First-principles data

We ran PBE on Al4As3PO16 [#82] and found that its ΔE_mix vs. I-4 AlAsO4 and I-4 AlPO4 is 1.995 meV per atom.
When Al2AsPO8 [#82] is calculated with revTPSS (remark: doubtful: it includes the strain energy of another functional's geometry), the ΔE_mix vs. I-4 AlAsO4 and I-4 AlPO4 is 1.763 meV per atom.